r2SCAN-D4//ωB97X-D3(BJ) gives the electron-attachment-induced cleavage of vapor-phase MoClBr2 into neutral MoClBr and the atomic bromine anion (remark: not checked against measurements) a thermodynamic energy threshold E_thr at 0 K of 0.12 eV.